{"formula": "NbFeBiSrO6", "sg": "R3, no. 146", "case": "under biaxial strain of -1.5% in the (0001) plane", "xc": "mBEEF", "magnetic moment per atom [μB/atom]": 0.40}
{"formula": "Zr3Si", "sg": "Pm-3m", "xc": "HSE06 hybrid DFT", "computed band gap [eV]": 0.00, "experiment": "Zr3Si (Ti3P type, P42/n): band gap 0 eV (a metal, no gap)"}
{"formula": "Sc4N2Te3", "sg": "Pnma, no. 62", "case": "uniaxial strain ∥ [100]: -3%", "xc": "HSE06 hybrid DFT", "unit-cell edge length a [angstrom]": 6.616, "unit-cell edge length b [angstrom]": 11.26, "cell length c [angstrom]": 10.74, "crystal density [g/cc]": 4.905, "nearest-neighbor distance averaged over all atoms [angstrom]": 2.342, "minimum first-shell distance around Sc [angstrom]": 2.006}
{"formula": "B2 CoFe", "sg": "Pm-3m", "case": "+4.5% biaxial strain in the (110) plane, other dimensions held", "xc": "r2SCAN meta-GGA", "⟨σ_∥⟩ (tension positive) [GPa]": 17.18}
{"formula": "K4Na2AsBi", "sg": "P-6m2, no. 187", "xc": "PET-MAD-S 1.6 (machine-learned potential)", "formation enthalpy [eV atom⁻¹]": -0.53}
{"formula": "CdIn2SnAs3P", "sg": "Cc", "xc": "SOGGA11", "remark": "doubtful: it includes the strain energy of another functional's geometry", "energy relative to the Cm ordering with 67% unlike pairs [meV per atom]": 14.71}
{"formula": "GaCo4Ni3", "sg": "P4/mmm, no. 123", "xc": "DFT (PBEsol)", "crystal density [g/cc]": 9.317, "nearest-neighbor distance averaged over all atoms [angstrom]": 2.408, "unit-cell edge length a [angstrom]": 4.874, "cell length c [angstrom]": 3.612, "average of the 8 shortest interatomic distances from the Ni site [angstrom]": 2.462}
{"formula": "corundum-type V2O3", "sg": "R-3c", "case": "+1% uniaxial strain along [11-20]", "xc": "DFT (PBEsol)", "magnetic moment per atom [μB/atom]": 0.43}